Within PBEsol, carbon at the Σ5 (210)[001] symmetric tilt grain boundary in fcc gold (solute concentration at the boundary of 1 atom/0.76 nm²) (remark: the same calculation in r2SCAN missed its lab check) is found to have a minimum segregation energy over all sites, relative to an interstitial site in bulk Au (negative if bound) of -0.82 eV.